At the DFT (r2SCAN) level, Y2RhSb (space group P21/m) shows a σ_abs/V for a small spherical nanoparticle in water at λ = 400–700 nm of 16 μm²/μm³ and a σ_abs/V for a small spherical nanoparticle in water at λ = 700–1350 nm of 5.0 μm²/μm³.
At the DFT (r2SCAN) level, Ca2Au3 (space group Immm) shows a σ_abs/V for a small spherical nanoparticle in water at λ = 400–700 nm of 30 μm²/μm³ and a σ_abs/V for a small spherical nanoparticle in water at λ = 700–1350 nm of 9.0 μm²/μm³.
According to DFT (r2SCAN), Y3Zn2Al (space group P4/mmm) has a σ_abs/V for a small spherical nanoparticle in water at λ = 400–700 nm of 14 μm²/μm³ and a σ_abs/V for a small spherical nanoparticle in water at λ = 700–1350 nm of 4.6 μm²/μm³.
At the DFT (r2SCAN) level, MnRhPdZn (space group F-43m) shows a σ_abs/V for a small spherical nanoparticle in water at λ = 400–700 nm of 15 μm²/μm³ and a σ_abs/V for a small spherical nanoparticle in water at λ = 700–1350 nm of 5.0 μm²/μm³.